{"formula": "ruthenium metal (Ru)", "sg": "P63/mmc, hexagonal", "case": "Cu_Ru–S_Ru defect pair, 96-site cell, d_pair = 2.86 Å, site-to-site distance 2.71 Å, 3 host neighbors in common", "xc": "r2SCAN", "nearest S–Ru separation [angstrom]": 2.34, "S off-site displacement [angstrom]": 0.49}